DFT results

[LAK + Boltzmann transport with a constant mean free path] Li2PtIn (F-43m, cubic), r2SCAN structure (remark: not checked against measurements): three-axis average of the transverse orbital MR at a field-mean free path product of 100 T nm = 0.37 %, three-axis average of the transverse orbital MR at a field-mean free path product of 1000 T nm = 17 %, orbital Δρ/ρ (B ∥ I, three-axis average, Bℓ = 100 T nm) = 0.20 %, orbital Δρ/ρ (B ∥ I, three-axis average, Bℓ = 1000 T nm) = 6.9 %
[LAK + Boltzmann transport with a constant mean free path] LaPd2Ga (Pnma), r2SCAN structure, axes c < b < a (remark: not checked against measurements): three-axis average of the transverse orbital MR at a field-mean free path product of 100 T nm = 3.1 %, three-axis average of the transverse orbital MR at a field-mean free path product of 1000 T nm = 75 %, orbital Δρ/ρ (B ∥ I, three-axis average, Bℓ = 100 T nm) = 1.2 %, orbital Δρ/ρ (B ∥ I, three-axis average, Bℓ = 1000 T nm) = 24 %
[HSE06 + Boltzmann transport with a constant mean free path] Ta4AlC3 MAX phase, r2SCAN structure (remark: not checked against measurements): three-axis average of the transverse orbital MR at a field-mean free path product of 100 T nm = 2.1 %, three-axis average of the transverse orbital MR at a field-mean free path product of 1000 T nm = 48 %, orbital Δρ/ρ (B ∥ I, three-axis average, Bℓ = 100 T nm) = 1.0 %, orbital Δρ/ρ (B ∥ I, three-axis average, Bℓ = 1000 T nm) = 16 %
[PBEsol + Boltzmann transport with a constant mean free path] LaIr3 (R-3m, rhombohedral), r2SCAN structure (remark: not checked against measurements): three-axis average of the transverse orbital MR at a field-mean free path product of 100 T nm = 4.0 %, three-axis average of the transverse orbital MR at a field-mean free path product of 1000 T nm = 84 %, orbital Δρ/ρ (B ∥ I, three-axis average, Bℓ = 100 T nm) = 2.0 %, orbital Δρ/ρ (B ∥ I, three-axis average, Bℓ = 1000 T nm) = 32 %
[HSE06 + Boltzmann transport with a constant mean free path] Ti4P3 (I-43d, cubic), r2SCAN structure (remark: not checked against measurements): three-axis average of the transverse orbital MR at a field-mean free path product of 100 T nm = 1.5 %, three-axis average of the transverse orbital MR at a field-mean free path product of 1000 T nm = 34 %, orbital Δρ/ρ (B ∥ I, three-axis average, Bℓ = 100 T nm) = 0.95 %, orbital Δρ/ρ (B ∥ I, three-axis average, Bℓ = 1000 T nm) = 23 %
[HSE06 + Boltzmann transport with a constant mean free path] LiZnGe (P-6m2), r2SCAN structure (remark: not checked against measurements): three-axis average of the transverse orbital MR at a field-mean free path product of 100 T nm = 1.1 %, three-axis average of the transverse orbital MR at a field-mean free path product of 1000 T nm = 36 %, orbital Δρ/ρ (B ∥ I, three-axis average, Bℓ = 100 T nm) = 0.28 %, orbital Δρ/ρ (B ∥ I, three-axis average, Bℓ = 1000 T nm) = 7.5 %
[HSE06 + Boltzmann transport with a constant mean free path] B2 ScPt (Pm-3m, cubic), r2SCAN structure (remark: not checked against measurements; the lattice has imaginary phonons at 295 K in one or more functionals): three-axis average of the transverse orbital MR at a field-mean free path product of 100 T nm = 0.78 %, three-axis average of the transverse orbital MR at a field-mean free path product of 1000 T nm = 17 %, orbital Δρ/ρ (B ∥ I, three-axis average, Bℓ = 100 T nm) = 0.33 %, orbital Δρ/ρ (B ∥ I, three-axis average, Bℓ = 1000 T nm) = 7.4 %
[PBEsol + Boltzmann transport with a constant mean free path] LiMg2Tl (Fm-3m, cubic), r2SCAN structure (remark: not checked against measurements; the lattice has imaginary phonons at 295 K in one or more functionals): three-axis average of the transverse orbital MR at a field-mean free path product of 100 T nm = 2.6 %, three-axis average of the transverse orbital MR at a field-mean free path product of 1000 T nm = 78 %, orbital Δρ/ρ (B ∥ I, three-axis average, Bℓ = 100 T nm) = 1.7 %, orbital Δρ/ρ (B ∥ I, three-axis average, Bℓ = 1000 T nm) = 32 %
[r2SCAN+SOC + Boltzmann transport with a constant mean free path] Ru2Si (Pnma, orthorhombic), r2SCAN structure, axes b < a < c (remark: not checked against measurements): three-axis average of the transverse orbital MR at a field-mean free path product of 100 T nm = 2.7 %, three-axis average of the transverse orbital MR at a field-mean free path product of 1000 T nm = 53 %, orbital Δρ/ρ (B ∥ I, three-axis average, Bℓ = 100 T nm) = 0.58 %, orbital Δρ/ρ (B ∥ I, three-axis average, Bℓ = 1000 T nm) = 12 %
[PBEsol + Boltzmann transport with a constant mean free path] La4C2Cl5 (Immm), r2SCAN structure, axes a < b < c (remark: not checked against measurements; without dispersion, so weakly bound layers or chains may lie too far apart): three-axis average of the transverse orbital MR at a field-mean free path product of 100 T nm = 1.0 %, three-axis average of the transverse orbital MR at a field-mean free path product of 1000 T nm = 53 %, orbital Δρ/ρ (B ∥ I, three-axis average, Bℓ = 100 T nm) = 0.50 %, orbital Δρ/ρ (B ∥ I, three-axis average, Bℓ = 1000 T nm) = 8.3 %
[HSE06 + Boltzmann transport with a constant mean free path] LuNi4P2 (P42/mnm), r2SCAN structure (remark: not checked against measurements): three-axis average of the transverse orbital MR at a field-mean free path product of 100 T nm = 2.7 %, three-axis average of the transverse orbital MR at a field-mean free path product of 1000 T nm = 53 %, orbital Δρ/ρ (B ∥ I, three-axis average, Bℓ = 100 T nm) = 1.2 %, orbital Δρ/ρ (B ∥ I, three-axis average, Bℓ = 1000 T nm) = 18 %
[LAK + Boltzmann transport with a constant mean free path] Hf6PtAl2 (P-62m, hexagonal), r2SCAN structure (remark: not checked against measurements): three-axis average of the transverse orbital MR at a field-mean free path product of 100 T nm = 0.94 %, three-axis average of the transverse orbital MR at a field-mean free path product of 1000 T nm = 33 %, orbital Δρ/ρ (B ∥ I, three-axis average, Bℓ = 100 T nm) = 0.60 %, orbital Δρ/ρ (B ∥ I, three-axis average, Bℓ = 1000 T nm) = 21 %
[r2SCAN+SOC + Boltzmann transport with a constant mean free path] HfCu2P2 (P-3m1, trigonal), r2SCAN structure (remark: not checked against measurements): three-axis average of the transverse orbital MR at a field-mean free path product of 100 T nm = 2.4 %, three-axis average of the transverse orbital MR at a field-mean free path product of 1000 T nm = 91 %, orbital Δρ/ρ (B ∥ I, three-axis average, Bℓ = 100 T nm) = 0.89 %, orbital Δρ/ρ (B ∥ I, three-axis average, Bℓ = 1000 T nm) = 27 %
[r2SCAN+SOC + Boltzmann transport with a constant mean free path] NaPd3H2 (Cmmm, orthorhombic), r2SCAN structure, axes c < a < b (remark: not checked against measurements): three-axis average of the transverse orbital MR at a field-mean free path product of 100 T nm = 0.57 %, three-axis average of the transverse orbital MR at a field-mean free path product of 1000 T nm = 24 %, orbital Δρ/ρ (B ∥ I, three-axis average, Bℓ = 100 T nm) = 0.29 %, orbital Δρ/ρ (B ∥ I, three-axis average, Bℓ = 1000 T nm) = 9.6 %
[PBEsol + Boltzmann transport with a constant mean free path] fcc La (Fm-3m, cubic), r2SCAN structure (remark: not checked against measurements; the structure isn't fully relaxed; the lattice has imaginary phonons at 295 K in one or more functionals): three-axis average of the transverse orbital MR at a field-mean free path product of 100 T nm = 1.3 %, three-axis average of the transverse orbital MR at a field-mean free path product of 1000 T nm = 33 %, orbital Δρ/ρ (B ∥ I, three-axis average, Bℓ = 100 T nm) = 0.75 %, orbital Δρ/ρ (B ∥ I, three-axis average, Bℓ = 1000 T nm) = 20 %
[HSE06 + Boltzmann transport with a constant mean free path] SrRh6As4 (P-6m2, hexagonal), r2SCAN structure (remark: not checked against measurements): three-axis average of the transverse orbital MR at a field-mean free path product of 100 T nm = 1.3 %, three-axis average of the transverse orbital MR at a field-mean free path product of 1000 T nm = 41 %, orbital Δρ/ρ (B ∥ I, three-axis average, Bℓ = 100 T nm) = 0.74 %, orbital Δρ/ρ (B ∥ I, three-axis average, Bℓ = 1000 T nm) = 17 %
[PBEsol + Boltzmann transport with a constant mean free path] SrAuSi3 (I4mm, tetragonal), r2SCAN structure (remark: not checked against measurements): three-axis average of the transverse orbital MR at a field-mean free path product of 100 T nm = 1.8 %, three-axis average of the transverse orbital MR at a field-mean free path product of 1000 T nm = 26 %, orbital Δρ/ρ (B ∥ I, three-axis average, Bℓ = 100 T nm) = 1.0 %, orbital Δρ/ρ (B ∥ I, three-axis average, Bℓ = 1000 T nm) = 7.6 %
[r2SCAN+SOC + Boltzmann transport with a constant mean free path] ZrNi2Si2 (I4/mmm, tetragonal), r2SCAN structure (remark: not checked against measurements): three-axis average of the transverse orbital MR at a field-mean free path product of 100 T nm = 0.69 %, three-axis average of the transverse orbital MR at a field-mean free path product of 1000 T nm = 24 %, orbital Δρ/ρ (B ∥ I, three-axis average, Bℓ = 100 T nm) = 0.32 %, orbital Δρ/ρ (B ∥ I, three-axis average, Bℓ = 1000 T nm) = 16 %
[LAK + Boltzmann transport with a constant mean free path] Co2Si-type Ni2Ge, r2SCAN structure, axes b < a < c (remark: not checked against measurements): three-axis average of the transverse orbital MR at a field-mean free path product of 100 T nm = 1.1 %, three-axis average of the transverse orbital MR at a field-mean free path product of 1000 T nm = 24 %, orbital Δρ/ρ (B ∥ I, three-axis average, Bℓ = 100 T nm) = 0.71 %, orbital Δρ/ρ (B ∥ I, three-axis average, Bℓ = 1000 T nm) = 14 %
[r2SCAN+SOC + Boltzmann transport with a constant mean free path] Sr3Sn5 (Cmcm), r2SCAN structure, axes b < a < c (remark: not checked against measurements): three-axis average of the transverse orbital MR at a field-mean free path product of 100 T nm = 3.7 %, three-axis average of the transverse orbital MR at a field-mean free path product of 1000 T nm = 93 %, orbital Δρ/ρ (B ∥ I, three-axis average, Bℓ = 100 T nm) = 1.7 %, orbital Δρ/ρ (B ∥ I, three-axis average, Bℓ = 1000 T nm) = 32 %
[PBEsol + Boltzmann transport with a constant mean free path] Li2La2Si3 (Cmcm, orthorhombic), r2SCAN structure, axes a < c < b (remark: not checked against measurements): three-axis average of the transverse orbital MR at a field-mean free path product of 100 T nm = 8.9 %, three-axis average of the transverse orbital MR at a field-mean free path product of 1000 T nm = 210 %, orbital Δρ/ρ (B ∥ I, three-axis average, Bℓ = 100 T nm) = 3.9 %, orbital Δρ/ρ (B ∥ I, three-axis average, Bℓ = 1000 T nm) = 44 %
[HSE06 + Boltzmann transport with a constant mean free path] LuNi4As2 (P4_2/mnm, tetragonal), r2SCAN structure (remark: not checked against measurements): three-axis average of the transverse orbital MR at a field-mean free path product of 100 T nm = 3.8 %, three-axis average of the transverse orbital MR at a field-mean free path product of 1000 T nm = 63 %, orbital Δρ/ρ (B ∥ I, three-axis average, Bℓ = 100 T nm) = 1.6 %, orbital Δρ/ρ (B ∥ I, three-axis average, Bℓ = 1000 T nm) = 23 %
[PBEsol + Boltzmann transport with a constant mean free path] TiS (P-6m2, hexagonal), r2SCAN structure (remark: not checked against measurements): three-axis average of the transverse orbital MR at a field-mean free path product of 100 T nm = 1.1 %, three-axis average of the transverse orbital MR at a field-mean free path product of 1000 T nm = 69 %, orbital Δρ/ρ (B ∥ I, three-axis average, Bℓ = 100 T nm) = 0.13 %, orbital Δρ/ρ (B ∥ I, three-axis average, Bℓ = 1000 T nm) = 2.8 %
[PBEsol + Boltzmann transport with a constant mean free path] stannite Cu2ZnGeTe4, r2SCAN structure (remark: not checked against measurements; without dispersion, so weakly bound layers or chains may lie too far apart; its Fermi surface is small, so slight doping could change this greatly; it has a gap, or nearly one, in some functional, so may be no metal): three-axis average of the transverse orbital MR at a field-mean free path product of 100 T nm = 4.7 %, three-axis average of the transverse orbital MR at a field-mean free path product of 1000 T nm = 170 %, orbital Δρ/ρ (B ∥ I, three-axis average, Bℓ = 100 T nm) = 2.7 %, orbital Δρ/ρ (B ∥ I, three-axis average, Bℓ = 1000 T nm) = 24 %